When NpInBaO6 [P-31c] is calculated with r2SCAN, the per-atom electron population of the occupied Np(6d) states is 1.7, the VBM-referenced center of mass of the occupied Np 6d partial DOS is -3.14 eV, the per-atom electron population of the occupied Np(5f) states is 3.5, the VBM-referenced center of mass of the occupied Np 5f partial DOS is -1.80 eV, the per-atom electron population of the occupied O(2p) states is 4.7 and the VBM-referenced center of mass of the occupied O 2p partial DOS is -1.80 eV.